{"compound": "tetragonal CsRbH2", "space_group": "P4/mmm", "method": "SCAN", "remark": "doubtful: it includes the strain energy of another functional's geometry", "energy of mixing ΔE_mix (reference states: RbH and CsH, both in space group Fm-3m) [meV atom⁻¹]": 13.37}